Q: What does PBEsol give for Ir2Pd (I4/mmm) (+1.6% biaxial strain in the (001) plane)?
A: The lattice parameter a is 2.764 Å, the c-axis lattice parameter is 11.36 Å, the density is 18.79 g/cc, the average nearest-neighbor distance is 2.682 Å, the shortest Pd–X distance (X in the first shell) is 2.761 Å and the distance from palladium to the furthest atom in its first coordination sphere is 2.764 Å.

Task: estimate the PBE result for orthorhombic Ta3NbO10 (Amm2).
Answer: lattice parameter a 7.214 Å, length of lattice vector b 7.204 Å, c-axis lattice parameter 9.540 Å, density 5.330 g/cc and average nearest-neighbor distance 1.880 Å

Q: What does PBE+D3(BJ) give for Al4Te2SeS (P3m1) (-1% uniaxial strain along [1-100])?
A: The lattice parameter a is 3.829 Å, the c-axis lattice parameter is 16.50 Å, the density is 3.736 g/cc, the average nearest-neighbor distance is 2.511 Å, the shortest Se–X distance (X in the first shell) is 2.478 Å and the distance from selenium to the furthest atom in its first coordination sphere is 2.486 Å.

Q: What does PBEsol give for tetragonal SnSi2CGe2 (I-4m2) (biaxially strained by +0.8% in the (001) plane)?
A: The lattice parameter a is 3.710 Å, the c-axis lattice parameter is 16.58 Å, the density is 4.833 g/cc, the average nearest-neighbor distance is 2.249 Å, the shortest C–X distance (X in the first shell) is 2.073 Å and the distance from carbon to the furthest atom in its first coordination sphere is 2.073 Å.

Task: estimate the PBEsol result for hexagonal HfCd2 (P6_3/mmc) (biaxially strained by +1% in the (0001) plane).
Answer: lattice parameter a 5.650 Å, c-axis lattice parameter 8.856 Å, density 10.94 g/cc, average nearest-neighbor distance 2.894 Å, shortest Cd–X distance (X in the first shell) 2.718 Å and distance from cadmium to the furthest atom in its first coordination sphere 3.260 Å

Task: estimate the PBEsol result for LiTaO3 (R-3c) (at 4 GPa).
Answer: lattice parameter a 5.141 Å, c-axis lattice parameter 13.56 Å, density 7.571 g/cc and average nearest-neighbor distance 1.938 Å
Measurements on LiTaO3 (R3c) at ambient pressure find a density of 7.5 g/cm³ (single crystal). Measurements on LiTaO3 (trigonal, R-3c) at ambient pressure find a = 5.22, c = 13.763 Å.

Q: What does PBEsol give for monoclinic In2O3 (C2/m) (uniaxial [001] strain of -1%)?
A: The lattice parameter a is 12.18 Å, the length of lattice vector b is 3.324 Å, the c-axis lattice parameter is 6.795 Å, the density is 6.987 g/cc, the average nearest-neighbor distance is 2.086 Å and the shortest In–X distance (X in the first shell) is 2.066 Å.
Measurements on unstrained In2O3 (cubic, Ia-3) find a density of 7.18 g/cm³ (298 K).

Q: What does PBEsol give for orthorhombic Ga (Cmce) (uniaxial [010] strain of -2.4%)?
A: The lattice parameter a is 4.542 Å, the length of lattice vector b is 7.463 Å, the c-axis lattice parameter is 4.533 Å, the density is 6.029 g/cc, the average nearest-neighbor distance is 2.476 Å and the shortest Ga–X distance (X in the first shell) is 2.476 Å.
As measured, Ga (A11, Cmce) has a = 4.52 Å (293 K, on the paper's own axes). As measured, unstrained Ga (face-centred orthorhombic, Cmce) has a density of 5.91 g/cm³ (293 K).

Task: estimate the r2SCAN result for orthorhombic Pb3GeSn2 (Imm2) (biaxially strained by +4.5% in the (010) plane).
Answer: lattice parameter a 4.897 Å, length of lattice vector b 13.62 Å, c-axis lattice parameter 6.934 Å, density 6.692 g/cc, average nearest-neighbor distance 2.859 Å and shortest Sn–X distance (X in the first shell) 2.964 Å

Task: estimate the PBEsol result for monoclinic Y3ScSi6N8O6 (Cm).
Answer: lattice parameter a 10.63 Å, length of lattice vector b 10.71 Å, c-axis lattice parameter 4.843 Å, density 4.147 g/cc, average nearest-neighbor distance 1.783 Å and angle β between the conventional lattice vectors a and c 90.57 degrees

Task: estimate the PBEsol result for rhombohedral AlBP2 (R3m).
Answer: lattice parameter a 3.505 Å, c-axis lattice parameter 17.86 Å, density 2.615 g/cc and average nearest-neighbor distance 2.076 Å

Task: estimate the PBEsol result for ZrTiSe4 (P-4m2).
Answer: lattice parameter a 4.501 Å, c-axis lattice parameter 6.510 Å, density 5.728 g/cc, average nearest-neighbor distance 2.615 Å, shortest Ti–X distance (X in the first shell) 2.584 Å and distance from titanium to the furthest atom in its first coordination sphere 2.584 Å

Q: What does PBEsol give for PtPdSi2 (P21/m)?
A: The lattice parameter a is 5.571 Å, the length of lattice vector b is 3.530 Å, the c-axis lattice parameter is 5.983 Å, the density is 10.10 g/cc, the average nearest-neighbor distance is 2.426 Å and the angle β between the conventional lattice vectors a and c is 90.13 degrees.

Q: What does PBEsol give for TiPtSi2 (P21/m) (+0.75% biaxial strain in the (001) plane)?
A: The lattice parameter a is 5.591 Å, the length of lattice vector b is 3.727 Å, the c-axis lattice parameter is 5.914 Å, the density is 8.063 g/cc, the average nearest-neighbor distance is 2.466 Å and the shortest Ti–X distance (X in the first shell) is 2.529 Å.

Task: estimate the PBEsol result for orthorhombic Li6CoMnN4 (I222) (biaxially strained by +1.5% in the (001) plane) (remark: doubtful).
Answer: lattice parameter a 4.700 Å, length of lattice vector b 4.823 Å, c-axis lattice parameter 9.366 Å, density 3.309 g/cc, average nearest-neighbor distance 1.970 Å and shortest Li–X distance (X in the first shell) 2.033 Å

Q: What does PBEsol give for trigonal Cr2Te3 (P-31c)?
A: The lattice parameter a is 6.762 Å, the c-axis lattice parameter is 11.95 Å, the density is 6.831 g/cc and the average nearest-neighbor distance is 2.683 Å.
As measured, it has a = 6.823, c = 11.8 Å (trigonal Cr2S3 type, 85 K, neutron diffraction) and a density of 7 g/cm³.

Task: estimate the PBEsol result for tetragonal Pb2HfSnO6 (P4/mmm) (at 4 GPa).
Answer: lattice parameter a 4.073 Å, c-axis lattice parameter 8.076 Å, density 10.01 g/cc, average nearest-neighbor distance 2.191 Å, shortest Hf–X distance (X in the first shell) 2.031 Å and distance from hafnium to the furthest atom in its first coordination sphere 2.036 Å

Task: estimate the PBEsol result for trigonal ZrSiC2 (P3m1).
Answer: lattice parameter a 3.299 Å, c-axis lattice parameter 11.17 Å, density 4.522 g/cc and average nearest-neighbor distance 1.988 Å

Q: What does PBE give for rhombohedral Ta3NbCo8 (R3m) (biaxially strained by +1.5% in the (0001) plane)?
A: The lattice parameter a is 4.823 Å, the c-axis lattice parameter is 23.04 Å, the density is 11.88 g/cc, the average nearest-neighbor distance is 2.499 Å, the shortest Nb–X distance (X in the first shell) is 2.756 Å and the distance from niobium to the furthest atom in its first coordination sphere is 2.922 Å.

Q: What does PBE+U give for Eu2RuRhGe2 (Pmc21)?
A: The lattice parameter a is 4.530 Å, the length of lattice vector b is 7.159 Å and the c-axis lattice parameter is 7.587 Å.

Task: estimate the PBE result for hexagonal SiGe (P-6m2).
Answer: lattice parameter a 3.952 Å, c-axis lattice parameter 13.06 Å, density 3.787 g/cc, average nearest-neighbor distance 2.422 Å, shortest Si–X distance (X in the first shell) 2.393 Å and distance from silicon to the furthest atom in its first coordination sphere 2.442 Å

Q: What does PBEsol give for rhombohedral AlBiFe2O6 (R3) (uniaxial [0001] strain of -0.75%)?
A: The lattice parameter a is 5.208 Å, the c-axis lattice parameter is 13.75 Å, the density is 6.840 g/cc, the average nearest-neighbor distance is 1.965 Å, the shortest O–X distance (X in the first shell) is 1.910 Å and the distance from oxygen to the furthest atom in its first coordination sphere is 2.123 Å.

Task: estimate the PBEsol result for monoclinic HfZr3N4 (C2/m) (uniaxial [100] strain of -2.4%).
Answer: lattice parameter a 14.04 Å, length of lattice vector b 3.127 Å, c-axis lattice parameter 10.75 Å, density 9.120 g/cc, average nearest-neighbor distance 2.243 Å and shortest Hf–X distance (X in the first shell) 2.222 Å

Task: estimate the PBEsol result for orthorhombic GeMoO5 (Pmn2_1) (uniaxial [010] strain of +1.5%).
Answer: lattice parameter a 3.702 Å, length of lattice vector b 3.741 Å, c-axis lattice parameter 12.50 Å, density 4.770 g/cc, average nearest-neighbor distance 1.839 Å and shortest Ge–X distance (X in the first shell) 1.862 Å

Task: estimate the PBEsol result for monoclinic TiSn3S6Se2 (Cm) (biaxially strained by +2.4% in the (001) plane).
Answer: lattice parameter a 12.66 Å, length of lattice vector b 7.690 Å, c-axis lattice parameter 7.175 Å, density 4.356 g/cc, average nearest-neighbor distance 2.510 Å and shortest S–X distance (X in the first shell) 2.334 Å

Q: What does PBE give for RbSnBr3 (Pm-3m) (+0.5% biaxial strain in the (111) plane)?
A: The lattice parameter a is 5.886 Å, the density is 3.615 g/cc, the average nearest-neighbor distance is 3.183 Å, the shortest Rb–X distance (X in the first shell) is 4.146 Å, the distance from rubidium to the furthest atom in its first coordination sphere is 4.178 Å and the ε⊥ (normal to the (111) plane) is -0.670 %.

Task: estimate the PBEsol result for orthorhombic InGaN2 (Pmc2_1).
Answer: lattice parameter a 3.339 Å, length of lattice vector b 5.844 Å, c-axis lattice parameter 5.450 Å, density 6.638 g/cc, average nearest-neighbor distance 1.998 Å and shortest N–X distance (X in the first shell) 1.940 Å

Task: estimate the r2SCAN result for cubic Sr2HfSnO6 (Fm-3m) (at 4.5 GPa).
Answer: lattice parameter a 8.103 Å, density 7.096 g/cc, average nearest-neighbor distance 2.191 Å and mean Sr-site bond distance (CN = 12) 2.865 Å

Q: What does PBE+D3(BJ) give for trigonal VPtSe4 (P-3m1)?
A: The lattice parameter a is 3.616 Å, the c-axis lattice parameter is 10.61 Å, the density is 7.765 g/cc and the average nearest-neighbor distance is 2.513 Å.

Q: What does r2SCAN give for Zr2MoRu3Si3 (Amm2) (+1.5% biaxial strain in the (001) plane)?
A: The lattice parameter a is 3.777 Å, the length of lattice vector b is 11.14 Å, the c-axis lattice parameter is 6.611 Å, the density is 7.948 g/cc, the average nearest-neighbor distance is 2.532 Å and the shortest Si–X distance (X in the first shell) is 2.418 Å.

Task: estimate the PBE result for Zn3SSe2 (P3m1).
Answer: lattice parameter a 3.988 Å, c-axis lattice parameter 9.775 Å, density 4.763 g/cc and average nearest-neighbor distance 2.418 Å

Q: What does PBE+U give for tetragonal KCa2V3O10 (P4/mmm)?
A: The lattice parameter a is 3.731 Å and the c-axis lattice parameter is 14.55 Å.